Calculated properties

At the optB88-vdW//r²SCAN+rVV10 level, H2 adsorbed on methylated amorphous SiO2 (a model of SiOCH), with 2.8 Si-CH3 and 1.4 OH per nm², carrying the product of O-H* + Ru(PhEt)(Et-chd) → O-Ru(PhEt)(Et-chd·H)* (lateral cell area: 1.45 nm²) (remark: not checked against measurements; one patch of a glass that a learned potential made; the slab may have a lower form) shows an adsorption energy of the intact molecule, negative when bound of -0.09 eV.

According to rev-vdW-DF2//r²SCAN+rVV10, butylphosphonic acid adsorbed on a-HfO2 slab with 6.7 surface OH per nm² (lateral cell area: 1.19 nm²) (remark: not checked against measurements; one patch of a glass that a learned potential made) has an adsorption energy of the intact molecule, negative when bound of -1.91 eV.

At the RPBE//r²SCAN+rVV10 level, H2 adsorbed on a full inhibitor layer of acetic acid (bound by AcOH → C2H3O2* + ½ H2; 6.7 per nm²) on bare Cu(111) (1.48 nm² cell) (remark: r2SCAN+rVV10 missed its lab check on layers' densities and losses) shows an adsorption energy of the intact molecule, negative when bound of 0.28 eV.

According to HSE06-D3(BJ)//r²SCAN+rVV10, AsH3 adsorbed on buckled-dimer p(2×2) phase of the clean Si0.5Ge0.5 (100) face (lateral cell area: 1.22 nm²) (remark: not checked against measurements; one random arrangement of the alloy) has an adsorption energy of the intact molecule, negative when bound of -1.15 eV.

At the optB88-vdW//r²SCAN+rVV10 level, bis(ethylcyclopentadienyl)ruthenium adsorbed on a full inhibitor layer of isopropanol (bound by iPrOH → C3H7O* + ½ H2; 3.8 per nm²) on clean (0001) surface of ruthenium (lateral cell area: 1.57 nm²) (remark: not checked against measurements) shows an adsorption energy of the intact molecule, negative when bound of -0.80 eV.

At the optB88-vdW//r²SCAN+rVV10 level, HfI4 adsorbed on a full inhibitor layer of acetylacetone (enol) (bound by Hacac → C5H7O2* + ½ H2; 2.7 per nm²) on clean (110) surface of tungsten (lateral cell area: 1.48 nm²) (remark: not checked against measurements) shows an adsorption energy of the intact molecule, negative when bound of -0.68 eV.

At the r²SCAN+rVV10 level, bis(acetylacetonato)dioxomolybdenum adsorbed on a full inhibitor layer of acetylacetone (enol) (bound by Hacac + NH2* → C5H7O2* + NH3; 3.4 per nm²), less one molecule per cell, on NH2/NH-terminated amorphous Si3N4 (4.3 NH2/nm², 4.3 NH/nm²) (lateral cell area: 1.16 nm²) (remark: not checked against measurements; crowded by its periodic images; one patch of a glass that a learned potential made; the slab has a lower form) shows an adsorption energy of the intact molecule, negative when bound of -1.13 eV.

At the rev-vdW-DF2//r²SCAN+rVV10 level, H2 adsorbed on TiN(111), with a full layer of O in the places of the next N, and H on one O in three, carrying the product of O-H* + RuCp2 → O-Ru(C5H5)* + CpH (lateral cell area: 0.93 nm²) (remark: not checked against measurements) shows an adsorption energy of the intact molecule, negative when bound of -0.11 eV.

According to rev-vdW-DF2//r²SCAN+rVV10, bis(ethylcyclopentadienyl)ruthenium adsorbed on a full inhibitor layer of butylphosphonic acid (bound by BuPO3H2 + OH* → PC4H10O3* + H2O; 5.4 per nm²), less one molecule per cell, on amorphous Al2O3 with 7.2 OH per nm² (1.11 nm² cell) (remark: not checked against measurements; one patch of a glass that a learned potential made; the reference layer relaxed to a lower form; the slab has a lower form) has an adsorption energy of the intact molecule, negative when bound of -0.74 eV.

According to r²SCAN+rVV10, MoO2Cl2 adsorbed on a full inhibitor layer of (dimethylamino)trimethylsilane (bound by SiMe3(NMe2) → SiC5H14N* + ½ H2; 2.0 per nm²), less one molecule per cell, on clean (110) surface of molybdenum (lateral cell area: 1.54 nm²) (remark: not checked against measurements) has an adsorption energy of the intact molecule, negative when bound of -5.57 eV.